First-principles data

r2SCAN+SOC predicts that the (11-20) face of monoclinic HgP2 (Cm) (6.7 Å slab) has an electron work function of 4.9 eV.
HSE06 predicts that the (0 0 1) face of orthorhombic Sc6MnGa5 (Immm) (6.9 Å slab) has an electron work function of 4.1 eV.
vdW-DF3-opt2 predicts that the (1 1 0) face of tetragonal Y5Cu4Al (P4/mmm) (9.7 Å slab) has an electron work function of 3.5 eV.
GGA-PBEsol predicts that the (1 0 0) face of tetragonal CaRhSi (P4/nmm) (10.2 Å slab) has an electron work function of 3.4 eV.